| crystal | space group | case | theory | remark | result |
|---|---|---|---|---|---|
| CoVB3 | Cmcm | - | DFT (r2SCAN) | - | magnetization M 0.0 Bohr magnetons per atom |
| BaNa2Te2 | P-3m1 | - | DFT (r2SCAN) | - | heat of formation -1.5 eV/atom |
| RhIrSb | Pnma | (100) surface | DFT (r2SCAN) | - | surface energy 1.0 J/m^2 |
| VCo4N5 | I-4 | neutral nitrogen vacancy, nitrogen-rich environment | DFT (r2SCAN) | - | formation energy E_f 1.3 eV |
| VTiC2 | Fd-3m | - | DFT (r2SCAN) | - | density ρ 5.39 g/cc; ΔE vs. competing phases 24 meV/atom; atomisation energy per atom 6.91 eV/atom; total density of states (TDOS) at E_F 0.37 per eV per atom |
| SmZnAsO | P4/nmm | - | hybrid DFT (HSE06) | 4f moments left out | magnetization M 0.0 Bohr magnetons per atom |
| KPbBiTeO6 | P2 | - | DFT (r2SCAN) | - | modulus of elasticity in shear 31 GPa; Young modulus 85 GPa |
| MoWTe4 | P-6m2 | neutral molybdenum vacancy | r2SCAN+rVV10 | - | ΔM_tot per vacancy 4 μ_B |